{"formula": "Ge–O bond cleavage in the germanium silicate cluster model GeF3–OSi(OH)3 by HF with H3O⁺ in aqueous solution", "case": "with 3 extra water molecules treated explicitly, 1 mol L⁻¹ preassembled etchant, via an associative pathway", "xc": "ωB97M-V/C-PCM//B3LYP-D4", "remark": "this method missed its lab check", "Gibbs energy of the fourth intermediate relative to the separated reactants (adduct, 25 °C) [kJ/mol]": 7.9, "Gibbs energy of the fifth transition state relative to the separated reactants (Ge-O breaks, 25 °C) [kJ/mol]": 21.4, "Gibbs energy of the product complex relative to the separated reactants (25 °C) [kJ/mol]": 8.2}